Calculations on CdSb2PbO6 (R3) with DFT-PBEsol yield an electron effective mass m* of 2.88 m_0.
With SCAN, we obtain for ZrSn3SSe7 (P3m1) an electron effective mass m* of 0.51 m_0.
Calculations on AlPSe4 (I-4) with TASK yield an electron effective mass m* of 0.72 m_0.
Calculations on K4Li4SeSTe2 (I4mm) with SCAN yield an electron effective mass m* of 0.31 m_0.
Calculations on AlAsSiS (P3m1) with r2SCAN+D3(BJ) yield an electron effective mass m* of 0.52 m_0.
Calculations on RbAsSe3 (Immm) with HLE16 yield an electron effective mass m* of 1.05 m_0.
Calculations on NbPtGa (F-43m) with DFT (r2SCAN) yield an electron effective mass m* of 0.15 m_0.
With DFT (r2SCAN), we obtain for SrV2PdO8 (P-3) an electron effective mass m* of 2.85 m_0.
With r2SCAN+D4, we obtain for CsLi2BiBr6 (R-3) an electron effective mass m* of 0.85 m_0.
With DFT (r2SCAN), we obtain for BaSn2Te3 (P-3m1) an electron effective mass m* of 0.20 m_0.
With DFT-PBEsol, we obtain for LaLuTa2O8 (C2) (remark: doubtful) an electron effective mass m* of 1.43 m_0.
With DFT-PBEsol, we obtain for La2C2N4IBr (Pm) an electron effective mass m* of 1.55 m_0.
With optPBE-vdW, we obtain for Sr2MnPbTe4 (P2/m) (remark: doubtful) an electron effective mass m* of 0.83 m_0.
With DFT (r2SCAN), we obtain for MgZn4SeTe4 (R3m) an electron effective mass m* of 0.17 m_0.
Calculations on RbK2TlBr4 (P2/m) with hybrid DFT (HSE06) yield an electron effective mass m* of 0.59 m_0.
With DFT-PBEsol, we obtain for Rb2SiH6 (Fm-3m) an electron effective mass m* of 0.43 m_0.